Q: What does r2SCAN give for an In atom (neighbours O at 2.05, 2.08, 2.10, 2.18 and 2.63 Å; nearest metal Zn at 2.89 Å; 2.15 Å from the defect) at an O vacancy (charge +1; the missing O was bonded to 2 In and 1 Zn; nearest metals Zn at 1.7 Å, In at 2.1 Å, In at 2.1 Å, Zn at 2.9 Å and Zn at 3.2 Å) in amorphous In-Zn mixed oxide with a molar In-to-Zn ratio of 1:2 (remark: not checked against measurements; a learned potential made the glass; this method's Ga and In couplings were 30 to 70% too small in two measured radicals; the isotropic part lacks core polarization; this form is never the stable one in HSE06)?
A: The Fermi contact term for ¹¹⁵In is 81.0 MHz, the smallest-magnitude eigenvalue of the In-115 hyperfine matrix is 59.0 MHz, the ¹¹⁵In hyperfine coupling tensor principal component (intermediate in magnitude) is 67.0 MHz and the strongest principal hyperfine coupling to the indium-115 nucleus is 116 MHz.

Task: estimate the HSE06 on r²SCAN geometries result for an In atom (neighbours O at 2.05, 2.07, 2.14, 2.15 and 2.40 Å; nearest metal In at 3.35 Å; 4.3 Å from the defect) at an O vacancy (charge +1; the missing O was bonded to 2 Ga and 1 Zn; nearest metals Ga at 1.7 Å, Ga at 1.8 Å, Zn at 2.0 Å, Ga at 2.7 Å and Zn at 3.4 Å) in amorphous indium gallium zinc oxide with an atomic ratio of In:Ga:Zn = 1:3:2 (remark: not checked against measurements; a learned potential made the glass; this method's Ga and In couplings were 30 to 70% too small in two measured radicals; the isotropic part lacks core polarization; this form is never the stable one in HSE06).
Answer: Fermi contact term for ¹¹⁵In 43.1 MHz, smallest-magnitude eigenvalue of the In-115 hyperfine matrix 41.8 MHz, ¹¹⁵In hyperfine coupling tensor principal component (intermediate in magnitude) 42.1 MHz and strongest principal hyperfine coupling to the indium-115 nucleus 45.4 MHz

Task: estimate the HSE06 on r²SCAN geometries result for an In atom (neighbours O at 2.06, 2.16, 2.17, 2.26, 2.32 and 2.55 Å; nearest metal Zn at 3.23 Å; 5.55 Å from the defect) at an O vacancy (charge +1; the missing O was bonded to 1 In, 1 Ga and 1 Zn; nearest metals In at 2.1 Å, Zn at 2.2 Å, Ga at 2.5 Å, Zn at 3.4 Å and Zn at 3.5 Å) in amorphous indium gallium zinc oxide with an atomic ratio of In:Ga:Zn = 2:1:2 (remark: not checked against measurements; a learned potential made the glass; it may ionize in a larger cell; this method's Ga and In couplings were 30 to 70% too small in two measured radicals; the isotropic part lacks core polarization; this form is never the stable one in HSE06).
Answer: Fermi contact term for ¹¹⁵In 106 MHz, smallest-magnitude eigenvalue of the In-115 hyperfine matrix 104 MHz, ¹¹⁵In hyperfine coupling tensor principal component (intermediate in magnitude) 104 MHz and strongest principal hyperfine coupling to the indium-115 nucleus 110 MHz

Task: estimate the LAK on r²SCAN geometries result for an In atom (neighbours O at 2.09, 2.10, 2.16, 2.19 and 2.23 Å; nearest metal In at 3.12 Å; 4.32 Å from the defect) at an O vacancy (charge +1; the missing O was bonded to 3 In; nearest metals In at 1.8 Å, In at 2.1 Å, In at 2.3 Å, In at 3.1 Å and Ga at 3.3 Å) in amorphous indium gallium zinc oxide with an atomic ratio of In:Ga:Zn = 2:1:1 (remark: not checked against measurements; a learned potential made the glass; it may ionize in a larger cell; the isotropic part lacks core polarization; this form is never the stable one in HSE06).
Answer: Fermi contact term for ¹¹⁵In 169 MHz, smallest-magnitude eigenvalue of the In-115 hyperfine matrix 167 MHz, ¹¹⁵In hyperfine coupling tensor principal component (intermediate in magnitude) 167 MHz and strongest principal hyperfine coupling to the indium-115 nucleus 174 MHz

Q: What does r2SCAN give for an In atom (neighbours O at 2.06, 2.06, 2.09, 2.18 and 2.23 Å; nearest metal Zn at 2.89 Å; 3.54 Å from the defect) at an O vacancy holding one H (charge 0; as H on metal; the missing O was bonded to 1 In and 2 Ga; nearest metals Ga at 1.6 Å, In at 2.1 Å, Ga at 2.4 Å, In at 3.5 Å and Zn at 3.5 Å) in amorphous InGaZnO4 with a low mass density of 5.53 g cm⁻³ (remark: not checked against measurements; a learned potential made the glass; this method's Ga and In couplings were 30 to 70% too small in two measured radicals; the isotropic part lacks core polarization; this form is never the stable one in HSE06)?
A: The Fermi contact term for ¹¹⁵In is 37.4 MHz, the smallest-magnitude eigenvalue of the In-115 hyperfine matrix is 31.3 MHz, the ¹¹⁵In hyperfine coupling tensor principal component (intermediate in magnitude) is 31.9 MHz and the strongest principal hyperfine coupling to the indium-115 nucleus is 49.0 MHz.

Task: estimate the HSE06 on r²SCAN geometries result for an In atom (neighbours O at 1.99, 2.10, 2.13, 2.14 and 2.16 Å; nearest metal Zn at 3.03 Å; 4.24 Å from the defect) at interstitial H (charge 0; as H on metal; nearest metals Zn at 1.7 Å, In at 2.2 Å, Zn at 2.4 Å, Zn at 2.6 Å and Zn at 3.2 Å) in amorphous indium gallium zinc oxide with an atomic ratio of In:Ga:Zn = 1:1:2 (remark: a learned potential made the glass; the structure isn't a minimum in HSE06; this method's Ga and In couplings were 30 to 70% too small in two measured radicals; the isotropic part lacks core polarization; this form is never the stable one in HSE06).
Answer: Fermi contact term for ¹¹⁵In -26.9 MHz, smallest-magnitude eigenvalue of the In-115 hyperfine matrix -23.5 MHz, ¹¹⁵In hyperfine coupling tensor principal component (intermediate in magnitude) -28.3 MHz and strongest principal hyperfine coupling to the indium-115 nucleus -28.9 MHz

Q: What does r2SCAN give for an In atom (neighbours O at 2.07, 2.12, 2.15, 2.30 and 2.34 Å; H at 2.05 Å; nearest metal Zn at 3.04 Å; 2.05 Å from the defect) at an O vacancy holding one H (charge 0; as H on metal; the missing O was bonded to 1 In, 1 Ga and 2 Zn; nearest metals Zn at 1.7 Å, Zn at 1.9 Å, Ga at 2.2 Å, In at 2.3 Å and Zn at 2.8 Å) in amorphous indium gallium zinc oxide with an atomic ratio of In:Ga:Zn = 1:3:6 (remark: not checked against measurements; a learned potential made the glass; it may ionize in a larger cell; this method's Ga and In couplings were 30 to 70% too small in two measured radicals; the isotropic part lacks core polarization; this form is never the stable one in HSE06)?
A: The Fermi contact term for ¹¹⁵In is 155 MHz, the smallest-magnitude eigenvalue of the In-115 hyperfine matrix is 145 MHz, the ¹¹⁵In hyperfine coupling tensor principal component (intermediate in magnitude) is 147 MHz and the strongest principal hyperfine coupling to the indium-115 nucleus is 172 MHz.

Q: What does LAK on r²SCAN geometries give for an In atom (neighbours O at 2.03, 2.05, 2.10 and 2.10 Å; nearest metal Zn at 3.08 Å; 2.24 Å from the defect) at an O vacancy (charge +1; the missing O was bonded to 3 In; nearest metals In at 2.1 Å, In at 2.2 Å, In at 2.3 Å, Ga at 3.0 Å and Ga at 3.4 Å) in amorphous In-Ga-Zn oxide (In:Ga:Zn = 3:2:1) (remark: not checked against measurements; a learned potential made the glass; it may ionize in a larger cell; the isotropic part lacks core polarization; this form is never the stable one in HSE06)?
A: The Fermi contact term for ¹¹⁵In is 231 MHz, the smallest-magnitude eigenvalue of the In-115 hyperfine matrix is 215 MHz, the ¹¹⁵In hyperfine coupling tensor principal component (intermediate in magnitude) is 217 MHz and the strongest principal hyperfine coupling to the indium-115 nucleus is 261 MHz.

Q: What does HSE06 on r²SCAN geometries give for an In atom (neighbours O at 2.06, 2.09, 2.15, 2.15 and 2.30 Å; nearest metal In at 3.38 Å; 4.75 Å from the defect) at an O vacancy (charge +1; the missing O was bonded to 3 In; nearest metals In at 1.5 Å, In at 1.9 Å, In at 3.4 Å, Zn at 3.5 Å and In at 3.5 Å) in amorphous In-Zn mixed oxide with a molar In-to-Zn ratio of 2:1 (remark: not checked against measurements; a learned potential made the glass; it may ionize in a larger cell; this method's Ga and In couplings were 30 to 70% too small in two measured radicals; the isotropic part lacks core polarization; this form is never the stable one in HSE06)?
A: The Fermi contact term for ¹¹⁵In is 147 MHz, the smallest-magnitude eigenvalue of the In-115 hyperfine matrix is 144 MHz, the ¹¹⁵In hyperfine coupling tensor principal component (intermediate in magnitude) is 145 MHz and the strongest principal hyperfine coupling to the indium-115 nucleus is 153 MHz.

Task: estimate the r2SCAN result for an In atom (neighbours O at 2.06, 2.14, 2.15, 2.22 and 2.24 Å; nearest metal Zn at 2.90 Å; 3.84 Å from the defect) at interstitial H (charge 0; as H on metal; nearest metals Zn at 1.8 Å, Zn at 1.8 Å, Zn at 2.9 Å, Zn at 3.1 Å and In at 3.6 Å) in amorphous In-Zn mixed oxide with a molar In-to-Zn ratio of 1:1 (remark: a learned potential made the glass; this method's Ga and In couplings were 30 to 70% too small in two measured radicals; the isotropic part lacks core polarization; this form is never the stable one in HSE06).
Answer: Fermi contact term for ¹¹⁵In -79.0 MHz, smallest-magnitude eigenvalue of the In-115 hyperfine matrix -77.3 MHz, ¹¹⁵In hyperfine coupling tensor principal component (intermediate in magnitude) -78.9 MHz and strongest principal hyperfine coupling to the indium-115 nucleus -80.9 MHz

Q: What does r2SCAN give for an In atom (neighbours O at 2.09, 2.09, 2.18, 2.20 and 2.22 Å; nearest metal Zn at 2.96 Å; 4.6 Å from the defect) at interstitial H (charge 0; as H on metal; nearest metals Zn at 1.6 Å, Zn at 1.7 Å, Zn at 2.8 Å, In at 2.9 Å and Zn at 3.4 Å) in amorphous In-Zn mixed oxide with a molar In-to-Zn ratio of 1:3 (remark: a learned potential made the glass; the structure isn't a minimum in HSE06; this method's Ga and In couplings were 30 to 70% too small in two measured radicals; the isotropic part lacks core polarization; this form is never the stable one in HSE06)?
A: The Fermi contact term for ¹¹⁵In is -38.4 MHz, the smallest-magnitude eigenvalue of the In-115 hyperfine matrix is -38.1 MHz, the ¹¹⁵In hyperfine coupling tensor principal component (intermediate in magnitude) is -38.1 MHz and the strongest principal hyperfine coupling to the indium-115 nucleus is -39.1 MHz.

Q: What does r2SCAN give for an In atom (neighbours O at 2.07, 2.08, 2.15, 2.18 and 2.25 Å; nearest metal Zn at 2.97 Å; 4.83 Å from the defect) at an O vacancy (charge +1; the missing O was bonded to 1 In and 2 Zn; nearest metals Zn at 1.6 Å, In at 2.0 Å, Zn at 2.5 Å, Zn at 3.3 Å and Zn at 3.4 Å) in amorphous indium gallium zinc oxide with an atomic ratio of In:Ga:Zn = 2:1:3 (remark: not checked against measurements; a learned potential made the glass; the structure isn't a minimum in HSE06; it may ionize in a larger cell; this method's Ga and In couplings were 30 to 70% too small in two measured radicals; the isotropic part lacks core polarization; this form is never the stable one in HSE06)?
A: The Fermi contact term for ¹¹⁵In is 89.5 MHz, the smallest-magnitude eigenvalue of the In-115 hyperfine matrix is 88.2 MHz, the ¹¹⁵In hyperfine coupling tensor principal component (intermediate in magnitude) is 88.2 MHz and the strongest principal hyperfine coupling to the indium-115 nucleus is 92.0 MHz.

Task: estimate the r2SCAN result for an In atom (neighbours O at 2.09, 2.13, 2.15, 2.20 and 2.28 Å; nearest metal Zn at 3.10 Å; 7.05 Å from the defect) at an O vacancy holding one H (charge 0; as H on metal; the missing O was bonded to 1 In and 3 Ga; nearest metals Ga at 1.8 Å, Ga at 2.0 Å, Ga at 2.4 Å, In at 2.5 Å and Ga at 3.3 Å) in amorphous indium gallium zinc oxide with an atomic ratio of In:Ga:Zn = 1:4:1 (remark: not checked against measurements; a learned potential made the glass; this method's Ga and In couplings were 30 to 70% too small in two measured radicals; the isotropic part lacks core polarization; this form is never the stable one in HSE06).
Answer: Fermi contact term for ¹¹⁵In 158 MHz, smallest-magnitude eigenvalue of the In-115 hyperfine matrix 154 MHz, ¹¹⁵In hyperfine coupling tensor principal component (intermediate in magnitude) 155 MHz and strongest principal hyperfine coupling to the indium-115 nucleus 165 MHz

Task: estimate the LAK on r²SCAN geometries result for an In atom (neighbours O at 2.05, 2.10, 2.16 and 2.27 Å; nearest metal In at 3.13 Å; 2.23 Å from the defect) with the most spin in its sphere at an O vacancy (charge +1; the missing O was bonded to 4 In; nearest metals In at 1.9 Å, In at 2.2 Å, In at 2.3 Å, In at 2.6 Å and In at 3.6 Å) in amorphous In2O3 (remark: not checked against measurements; a learned potential made the glass; it may ionize in a larger cell; the isotropic part lacks core polarization; this form is never the stable one in HSE06).
Answer: Fermi contact term for ¹¹⁵In 2178 MHz, smallest-magnitude eigenvalue of the In-115 hyperfine matrix 2098 MHz, ¹¹⁵In hyperfine coupling tensor principal component (intermediate in magnitude) 2099 MHz and strongest principal hyperfine coupling to the indium-115 nucleus 2337 MHz

Q: What does HSE06 on r²SCAN geometries give for an In atom (neighbours O at 2.10, 2.13, 2.18, 2.25 and 2.30 Å; H at 2.05 Å; nearest metal Zn at 2.72 Å; 2.05 Å from the defect) at interstitial H (charge 0; as H on metal; nearest metals Zn at 1.8 Å, In at 2.0 Å, Zn at 2.8 Å, Zn at 2.9 Å and Zn at 3.0 Å) in amorphous In-Zn oxide (In:Zn = 1:5) (remark: a learned potential made the glass; the structure isn't a minimum in HSE06; this method's Ga and In couplings were 30 to 70% too small in two measured radicals; the isotropic part lacks core polarization; this form is never the stable one in HSE06)?
A: The Fermi contact term for ¹¹⁵In is -210 MHz, the smallest-magnitude eigenvalue of the In-115 hyperfine matrix is -157 MHz, the ¹¹⁵In hyperfine coupling tensor principal component (intermediate in magnitude) is -235 MHz and the strongest principal hyperfine coupling to the indium-115 nucleus is -240 MHz.

Q: What does LAK on r²SCAN geometries give for an In atom (neighbours O at 2.05, 2.11, 2.15, 2.23, 2.30 and 2.62 Å; nearest metal Ga at 3.18 Å; 4.9 Å from the defect) at an O vacancy (charge +1; the missing O was bonded to 3 In and 1 Zn; nearest metals In at 2.2 Å, In at 2.3 Å, Zn at 2.6 Å, In at 2.6 Å and Ga at 3.3 Å) in amorphous indium gallium zinc oxide with an atomic ratio of In:Ga:Zn = 4:1:1 (remark: not checked against measurements; a learned potential made the glass; it may ionize in a larger cell; the isotropic part lacks core polarization; this form is never the stable one in HSE06)?
A: The Fermi contact term for ¹¹⁵In is 97.0 MHz, the smallest-magnitude eigenvalue of the In-115 hyperfine matrix is 96.0 MHz, the ¹¹⁵In hyperfine coupling tensor principal component (intermediate in magnitude) is 96.0 MHz and the strongest principal hyperfine coupling to the indium-115 nucleus is 99.0 MHz.